{"formula": "VNbO4 (010) surface", "sg": "No. 60", "case": "17.2-Å-thick slab", "xc": "HSE06 hybrid DFT", "remark": "doubtful: the cells may differ in a second way, such as a distortion that only some of them made, so their differences needn't come from the stated change", "IP [eV]": 5.45}